amorphous SiO2 film surface with an areal OH density of 4.1/nm², reaction O-H* + Ru(EtCp)2 → O-Ru(EtCp)* + EtCpH (Ru(EtCp)2 = bis(ethylcyclopentadienyl)ruthenium) at a full inhibitor layer of butyl(dimethylamino)dimethylsilane (bound by SiMe2(nBu)(NMe2) + H* → SiC6H15* + C2H7N; 2.1 per nm²), less one molecule per cell,, 1.45 nm² periodic slab model
functional: r²SCAN+rVV10
remark: not checked against measurements; an unconfirmed saddle; one patch of a glass that a learned potential made; the slab has a lower form
transition-state energy (relative to the separated reactants): 0.95 eV
activation barrier (from the adsorbed state): 2.07 eV

clean Ru(0001), reaction [C6H15O3Si]* + Ru(EtCp)2 → EtCp* + [C6H15O3Si]Ru(EtCp)* (Ru(EtCp)2 = bis(ethylcyclopentadienyl)ruthenium) at a full inhibitor layer of trimethoxy(propyl)silane (bound by Si(nPr)(OMe)3 → SiC6H15O3* + ½ H2; 1.9 per nm²), 1.57 nm² periodic slab model
functional: r²SCAN+rVV10
remark: not checked against measurements; a higher saddle may lie on the way
transition-state energy (relative to the separated reactants): 3.05 eV
activation barrier (from the adsorbed state): 3.91 eV

clean Cu(111), reaction HfCl4 → HfCl3* + Cl* at a full inhibitor layer of 3-hexyne (bound by hexyne → C6H9* + ½ H2; 2.7 per nm²), 1.48 nm² periodic slab model
functional: r²SCAN+rVV10
remark: not checked against measurements; the inhibitors move aside, over an unknown barrier
transition-state energy (relative to the separated reactants): -0.56 eV
activation barrier (from the adsorbed state): 0.41 eV
shift of the transition-state energy by the inhibitor (inhibited less uninhibited surface, each at its best site): 0.55 eV
reaction energy (from the separated reactants to the adsorbed products): -0.68 eV

amorphous Si3N4 with 4.3×10¹⁴ cm⁻² NH2 and 4.3×10¹⁴ cm⁻² NH, reaction N-H* + HfCp(NMe2)3 → N-Hf(C5H5)(NMe2)2* + HNMe2 (HfCp(NMe2)3 = (cyclopentadienyl)tris(dimethylamido)hafnium) at a full inhibitor layer of trichloro(propyl)silane (bound by Si(nPr)Cl3 + H* → SiC3H7Cl2* + HCl; 2.6 per nm²), 1.16 nm² periodic slab model
functional: r²SCAN+rVV10
remark: not checked against measurements; from a constrained structure, not a true saddle; its edge-sharing tetrahedra may be unusually reactive; one patch of a glass that a learned potential made; the slab has a lower form
transition-state energy (relative to the separated reactants): 2.64 eV
activation barrier (from the adsorbed state): 3.43 eV
shift of the transition-state energy by the inhibitor (inhibited less uninhibited surface, each at its best site): 3.12 eV

bare W(110), reaction HfCp(NMe2)3 → C11H22HfN3* + H* (by C-H scission; HfCp(NMe2)3 = (cyclopentadienyl)tris(dimethylamido)hafnium) at a full inhibitor layer of butyl(dimethylamino)dimethylsilane (bound by SiMe2(nBu)(NMe2) → SiC8H20N* + ½ H2; 2.0 per nm²), less one molecule per cell,, 1.48 nm² cell
functional: rev-vdW-DF2//r²SCAN+rVV10
remark: not checked against measurements; the top may be a constrained point on the way into the layer
transition-state energy (relative to the separated reactants): -0.55 eV
shift of the transition-state energy by the inhibitor (inhibited less uninhibited surface, each at its best site): 2.12 eV

amorphous TiO2 with 4.1 OH per nm², reaction O-[C4H12NSi]* + Ru(EtCp)2 → O-Ru(EtCp)* + [C4H12NSi]EtCp* (Ru(EtCp)2 = bis(ethylcyclopentadienyl)ruthenium) at a full inhibitor layer of bis(dimethylamino)dimethylsilane (bound by SiMe2(NMe2)2 + H* → SiC4H12N* + C2H7N; 2.0 per nm²), less one molecule per cell,, 1.46 nm² cell
functional: HSE06-D3(BJ)//r²SCAN+rVV10
remark: not checked against measurements; an unconfirmed saddle; one patch of a glass that a learned potential made
transition-state energy (relative to the separated reactants): 2.63 eV
activation barrier (from the adsorbed state): 3.79 eV

clean Mo(110), reaction [C4H10O3P]* + Ru(tmm)(CO)3 → [C4H10O3P]Ru(tmm)(CO)2* + CO (Ru(tmm)(CO)3 = tricarbonyl(trimethylenemethane)ruthenium) at a full inhibitor layer of butylphosphonic acid (bound by BuPO3H2 → PC4H10O3* + ½ H2; 5.9 per nm²), less one molecule per cell,, 1.54 nm² periodic slab model
functional: optB88-vdW//r²SCAN+rVV10
remark: not checked against measurements; from a constrained structure, not a true saddle; the reference layer relaxed to a lower form
transition-state energy (relative to the separated reactants): 4.66 eV
activation barrier (from the adsorbed state): 5.21 eV

amorphous Al2O3 film surface with an areal OH density of 7.2/nm², reaction [C5H7O2]* + Mo(PhEt)2 → [C5H7O2]Mo(PhEt)* + PhEt (Mo(PhEt)2 = bis(ethylbenzene)molybdenum) at a full inhibitor layer of acetylacetone (enol) (bound by Hacac + OH* → C5H7O2* + H2O; 3.6 per nm²), less one molecule per cell,, 1.11 nm² periodic slab model
functional: HSE06-D3(BJ)//r²SCAN+rVV10
remark: not checked against measurements; a lower path may exist; from a constrained structure, not a true saddle; one patch of a glass that a learned potential made; the slab has a lower form
transition-state energy (relative to the separated reactants): 2.53 eV